We ran DFT-r2SCAN on CuGe2Ni7Si2 [P-62m] and found that its D_calc is 8.13 g/cm3, its decomposition energy ΔEd (compound minus competing phases) is 21 meV/atom, its E_coh is 4.82 eV per atom and its electronic density of states at the Fermi level N(EF) is 0.16 per eV per atom. When Ir4Mn5PdRh [P4/mmm] is calculated with DFT-r2SCAN (remark: the magnetic order is undecided), the magnetic moment is 0.0 Bohr magnetons per atom. When Co4IrPt4 [I4/mmm] is calculated with DFT-r2SCAN, the magnetic moment is 1.2 Bohr magnetons per atom. When Al4Si2C5 [C2/c] is calculated with DFT-r2SCAN, the D_calc is 3.08 g/cm3 and the E_coh is 5.84 eV per atom. When Au3InPd6 (0001) [R-3m] is calculated with DFT-r2SCAN, the surface energy per unit area is 1.1 J m⁻². When La7Ni4Sb3Te6 [P31m] is calculated with r²SCAN+rVV10, the bulk modulus K is 41 GPa. When B2Rh2Sr [Fddd] is calculated with DFT-r2SCAN, the calculated bandgap energy is 0.0 eV. We ran r²SCAN, from the Fermi surface on LaO4Sc2 [Cmcm] and found that its ⟨ωp⟩ is 2.87 eV. We ran DFT-HSE06 on B2Mg3N4 [Ccce] and found that its E_f is -1.0 eV per atom. When Al3F11 [P21/c] is calculated with an optimally tuned hybrid (PBE-based), the calculated difference between the minimum direct gap and the fundamental gap with the optimally tuned hybrid functional is 0.04 eV, the tuned short-range exact-exchange mixing parameter is 49.2 % and the position variance ⟨r²⟩ − ⟨r⟩² of the tuning Wannier function is 0.52 Å². When ZnBe3Te4 [I-42m] is calculated with DFT-r2SCAN, the calculated Eg^dir is 2.43 eV. We ran r²SCAN+rVV10 on Mo4TcAs4 [I4/m] and found that its D_calc is 8.67 g/cm3, its decomposition energy ΔEd (compound minus competing phases) is 34 meV/atom, its E_coh is 5.05 eV per atom and its electronic density of states at the Fermi level N(EF) is 0.43 per eV per atom. When ordered SiTe1.25Se0.75 [P21/c] is calculated with DFT-r2SCAN, the shear modulus of elasticity is 6 GPa and the Young's modulus of elasticity is 15 GPa. We ran DFT-r2SCAN on IrS2 (001) [P-1] and found that its work function is 5.7 eV. When Ga14Se19 [C2] is calculated with r²SCAN+rVV10, the bulk modulus K is 32 GPa. When As3Ga3HgSe2Zn [Pmn21] is calculated with r²SCAN+rVV10, the D_calc is 6.04 g/cm3, the decomposition energy ΔEd (compound minus competing phases) is 18 meV/atom and the E_coh is 3.09 eV per atom. When Mg3Sc2Sn3 [P63/mcm] is calculated with DFT-r2SCAN, the D_calc is 4.47 g/cm3, the decomposition energy ΔEd (compound minus competing phases) is 38 meV/atom, the E_coh is 3.31 eV per atom and the electronic density of states at the Fermi level N(EF) is 0.22 per eV per atom. We ran r²SCAN+rVV10 on Ga2La2N6SrZr [Cc] and found that its shear modulus of elasticity is 56 GPa and its Young's modulus of elasticity is 140 GPa. When wurtzite BP (10-10) is calculated with DFT-r2SCAN, the ionization energy is 5.0 eV. When Dy2O2(O2) [C2/m] is calculated with DFT-r2SCAN, the D_calc is 8.44 g/cm3 and the decomposition energy ΔEd (compound minus competing phases) is -11 meV/atom. We ran DFT-r2SCAN on TaNb3Co2Si4 [Pmm2] and found that its average vacancy-set energy is 2.30 eV. We ran DFT-r2SCAN on AsGeNi4 (110) [Pnma] (NSP calculation) and found that its surface energy per unit area is 1.1 J m⁻². We ran r²SCAN+U on Rh2Mo3O12 [C2/c] and found that its shear modulus of elasticity is 28 GPa and its Young's modulus of elasticity is 65 GPa. When CoLaSi3 [I4mm] is calculated with DFT-r2SCAN, the shear modulus of elasticity is 75 GPa and the Young's modulus of elasticity is 187 GPa. When AgGaS4Si [I-4] is calculated with DFT-r2SCAN, the E_f is -0.7 eV per atom. When ordered Ta0.5Nb0.5Ni3 [P-6m2] is calculated with DFT-r2SCAN, the average volume per atom is 12 A^3/atom. When Ba4K4Pt15 [R3m] is calculated with DFT-r2SCAN, the E_f is -0.6 eV per atom. When BaO6TeTi [P312] is calculated with DFT-r2SCAN, the D_calc is 4.99 g/cm3, the decomposition energy ΔEd (compound minus competing phases) is -47 meV/atom and the E_coh is 5.34 eV per atom. When MgIn10Se8S8 [R-3m] is calculated with r²SCAN+rVV10, the average volume per atom is 25 A^3/atom. We ran r²SCAN+rVV10 on Ga8BiAs7 [F-43m] and found that its average volume per atom is 24 A^3/atom. When Li2O12RbSi4Ta [C2] is calculated with DFT-r2SCAN, the D_calc is 4.03 g/cm3, the decomposition energy ΔEd (compound minus competing phases) is 13 meV/atom and the E_coh is 6.15 eV per atom. When Au2Ca3O4 [C2/m] is calculated with DFT-r2SCAN, the average volume per atom is 15 A^3/atom.